HSE06 predicts that Be2Si2As3P [C2] has a calculated least direct gap of 1.65 eV and a calculated band gap with spin-orbit coupling of 1.51 eV.